First-principles data

crystal, space group, system, method, result
Cu2LaO4Y, P-3m1, -, AM05, electron effective mass m* 0.87 mₑ
AuInZr, F-43m, -, HSE06, min. optical phonon freq. at Γ (imag. as negative) 156.8 cm-1
CuGa2AsSeS, C2221, -, r²SCAN+D3(BJ), mean atomic volume 20.7 Å^3/atom
TiSiO4, I-4, -, PBEsol, unit-cell edge length a 5.578 Å; lattice parameter c 7.889 Å; density 1.893 g/cm³; mean NN distance 1.651 Å; longest O bond length in the first coordination shell 1.794 Å
MgMn3SeTe3, C2, -, PBEsol+DMFT, maximum PM-phase persistent d-shell moment 4.807 μB; largest instantaneous d-shell magnetic moment 4.827 μB
Ag2ZrCl6, R-3, -, r²SCAN+D3(BJ), min. optical phonon freq. at Γ (imag. as negative) 31.05 cm-1
Hf3Te2, I4/mmm, +4.5% [100] uniaxial strain, r²SCAN+rVV10, DOS near EF (about ±0.2 eV) 0.430 states/eV per atom; energy difference ΔE with respect to the unstrained lattice 15.06 meV/atom; tension-positive uniaxial stress 4.626 GPa
AlBN2, P-4m2, applied [100]–[001] shear of +1.5%, r2SCAN, mean NN distance 1.688 Å; min. B–1NN distance 1.636 Å; longest B bond length in the first coordination shell 1.663 Å